DFT results

With MACE-MPA-0 (machine-learned potential), we obtain for LiAgTa2O6 [#146] a formation energy of -2.5 eV per atom.
With r2SCAN meta-GGA, we obtain for MgYIr2Ge2 [#164] a density of 10.15 g/cm³, a mean distance to the nearest neighbour of 2.638 Å, a lattice constant a of 4.278 Å, a lattice constant c of 6.635 Å and a mean distance from the Ge site to its 10 nearest neighbours of 2.801 Å.